[r2SCAN] tetragonal Si2 W1 [I4/mmm], solute Zr atoms, rich limits from the elemental reference phases or the onset of spontaneous vacancy formation, neglecting secondary compound phases (remark: this method missed its lab check; may not be converged with the cell's size; this route is in doubt): equilibrium activation energy for diffusion by the W vacancy mechanism, relative to its most stable site (W-rich limit) = 10.18 eV, equilibrium activation energy for diffusion by the W vacancy mechanism, relative to its most stable site (Si-rich limit) = 9.25 eV
[optB86b-vdW on r2SCAN geometries] trigonal C1 W2 [P-31m], solute La atoms, rich limits from the elemental reference phases or the onset of spontaneous vacancy formation, neglecting secondary compound phases (remark: the same calculation in r2SCAN missed its lab check): equilibrium activation energy for diffusion by the W vacancy mechanism, relative to its most stable site (W-rich limit) = 3.69 eV, equilibrium activation energy for diffusion by the W vacancy mechanism, relative to its most stable site (C-rich limit) = 3.61 eV